| Formula | Space group | System | Theory | Remark | Energy of formation [eV] |
|---|---|---|---|---|---|
| Mo<sub>5</sub>Cr<sub>3</sub>N<sub>8</sub> | Pmm2 | neutral boron at an interstitial site, 32-atom simulation cell, with respect to the elemental phases | PET-OMat-S (machine-learned potential) | - | 3.42 |
| YInAlN<sub>3</sub> | P2<sub>1</sub> | neutral aluminum-site vacancy, 36-atom simulation cell, with respect to the elemental phases | r2SCAN+D3(BJ) | - | 9.75 |
| Ta<sub>4</sub>Pt | I4/m | neutral platinum-site vacancy, 25-atom cell, Ta-rich growth conditions | BEEF-vdW | doubtful: it includes the strain energy of another functional's geometry | 2.57 |
| Ba<sub>2</sub>Pd<sub>4</sub>ZnIn<sub>3</sub> | C222 | neutral barium-site vacancy, 30-atom simulation cell, with respect to the elemental phases | r²SCAN | - | 2.95 |
| Au<sub>5</sub>Ag | Amm2 | neutral gold-site vacancy (site 2 of 5), 36-atom cell, Ag-rich growth conditions | OFR2 | doubtful: it includes the strain energy of another functional's geometry | 0.71 |
| Ti4N2PSb | P-6m2 | neutral Ti-on-Sb antisite, 32-atom cell, from the pure elements | LAK | doubtful: it includes the strain energy of another functional's geometry | 0.00 |
| Cd<sub>3</sub>S<sub>2</sub>Se | Immm | neutral hydrogen at an interstitial site, 30-atom simulation cell, with respect to the elemental phases | PBEsol | - | 0.50 |
| CdZnSeTe | I2<sub>1</sub>2<sub>1</sub>2<sub>1</sub> | neutral tellurium-site vacancy (site 1 of 2), 32-atom simulation cell, with respect to the elemental phases | PBEsol | - | 2.75 |
| sodium iodate | Pnma | neutral sodium-site vacancy, 40-atom simulation cell, with respect to the elemental phases | r²SCAN | - | 5.43 |
| Ga7AlAs7Sb | R3m | neutral Ga vacancy (site 2 of 7), 48-atom cell, from the pure elements | BEEF-vdW | doubtful: it includes the strain energy of another functional's geometry | 0.69 |
| Hf<sub>2</sub>TiMo<sub>3</sub>N<sub>6</sub> | P1 | neutral hafnium-site vacancy (site 1 of 2), 36-atom simulation cell, with respect to the elemental phases | r²SCAN | - | 3.91 |
| Sn<sub>3</sub>Ge<sub>5</sub>Se<sub>5</sub>Te<sub>3</sub> | Cm | neutral selenium-site vacancy (site 4 of 4), 32-atom simulation cell, with respect to the elemental phases | HSE06 | doubtful: it includes the strain energy of another functional's geometry | 2.26 |
| ScPb<sub>2</sub>BiO<sub>6</sub> | P2<sub>1</sub>/c | neutral bismuth-site vacancy, 40-atom simulation cell, with respect to the elemental phases | LDA | doubtful: it includes the strain energy of another functional's geometry | 5.68 |
| LaCu2GeSi | I4mm | neutral Si vacancy, 25-atom cell, from the pure elements | r2SCAN+SOC | doubtful: it includes the strain energy of another functional's geometry | 2.33 |
| In<sub>3</sub>Ga<sub>3</sub>N<sub>4</sub>As<sub>2</sub> | Cm | neutral gallium on the indium site (next to 1 N), 36-atom simulation cell, with respect to the elemental phases | r2SCAN+D4 | - | -0.97 |
| Ga2PSb | P1 | neutral H interstitial, 32-atom cell, from the pure elements | LDA | doubtful: it includes the strain energy of another functional's geometry | 1.23 |
| MgCdS<sub>2</sub> | R3m | neutral cadmium-site vacancy (site 1 of 2), 32-atom simulation cell, with respect to the elemental phases | HSE06 | doubtful: it includes the strain energy of another functional's geometry | 4.90 |
| CdZn3S3Se | Amm2 | neutral Zn-on-Cd antisite, 32-atom cell, from the pure elements | PET-MAD-S 1.6 (machine-learned potential) | - | -0.60 |
| Rb<sub>2</sub>SrCdAs<sub>2</sub> | P-4m2 | neutral cadmium on the strontium site, 24-atom simulation cell, with respect to the elemental phases | LAK | doubtful: it includes the strain energy of another functional's geometry | 1.39 |
| Ta<sub>2</sub>NbWCo<sub>8</sub> | P3m1 | neutral cobalt-site vacancy (site 4 of 4), 36-atom simulation cell, with respect to the elemental phases | r2SCAN+rVV10 | doubtful: it includes the strain energy of another functional's geometry | 2.11 |
| Fe<sub>2</sub>CoNi | Cm | neutral iron on the nickel site, 36-atom simulation cell, with respect to the elemental phases | PBEsol | - | -0.02 |
| LaIrRhSnP | P4/nmm | neutral lanthanum-site vacancy, 30-atom simulation cell, with respect to the elemental phases | HSE06 | doubtful: it includes the strain energy of another functional's geometry | 5.12 |
| AgAuSn | F-43m | neutral Sn vacancy, 24-atom cell, from the pure elements | MS-B86bl | doubtful | 2.15 |
| NaCd<sub>2</sub>GaO<sub>4</sub> | I-42m | neutral oxygen-site vacancy, 40-atom simulation cell, with respect to the elemental phases | PBEsol | - | 3.24 |
| Hg<sub>3</sub>Zn<sub>2</sub>Se<sub>5</sub> | Cm | neutral zinc-site vacancy (site 2 of 2), 30-atom simulation cell, with respect to the elemental phases | LDA | doubtful: it includes the strain energy of another functional's geometry | 2.93 |
| La<sub>2</sub>H<sub>5</sub> | I4<sub>1</sub>/amd | neutral oxygen at an interstitial site, 28-atom cell, H-rich growth conditions | r²SCAN | - | -5.43 |
| Zr<sub>2</sub>MnPt<sub>9</sub> | P4/mmm | neutral carbon at an interstitial site, 24-atom simulation cell, with respect to the elemental phases | SevenNet-0 (machine-learned potential) | - | 2.37 |
| strontium aluminum niobate | I4/m | neutral oxygen-site vacancy (site 1 of 2), 40-atom simulation cell, with respect to the elemental phases | SevenNet-l3i5 (machine-learned potential) | doubtful | 5.47 |
| Ta<sub>2</sub>NbW<sub>3</sub> | Cmmm | neutral tungsten on the tantalum site (site 2 of 3), 36-atom simulation cell, with respect to the elemental phases | HSE06 | doubtful: it includes the strain energy of another functional's geometry | -0.08 |
| Cd<sub>3</sub>ZnSTe<sub>3</sub> | Amm2 | neutral tellurium-site vacancy (next to 3 Cd and 1 Zn), 32-atom simulation cell, with respect to the elemental phases | HSE06 | - | 1.98 |
| Ta<sub>2</sub>Nb<sub>5</sub> | C2/m | neutral niobium-site vacancy (next to 5 Nb and 3 Ta), 28-atom cell, Nb-rich growth conditions | SevenNet-l3i5 (machine-learned potential) | - | 2.76 |
| Hf<sub>6</sub>VSb<sub>2</sub> | P31m | neutral carbon at an interstitial site, 27-atom simulation cell, with respect to the elemental phases | r2SCAN+SOC | doubtful: it includes the strain energy of another functional's geometry | -1.07 |